DFT results

underdense amorphous InGaZnO$_4$ of density 5.53 g/cm³, O atom (bonded to 1 In and 2 Zn; 2.49 Å from the defect) at interstitial H (charge -1; as H on metal; nearest metals Zn at 1.6 Å, In at 2.0 Å, Zn at 3.2 Å, Zn at 3.3 Å and In at 3.7 Å) by DFT (r2SCAN) (remark: such values missed their lab check; a learned potential made the glass; usually not the lowest form at this charge) → C_Q (e²qQ/h) of ¹⁷O 5.54 MHz, asymmetry η$_Q$ of the quadrupole coupling tensor 0.33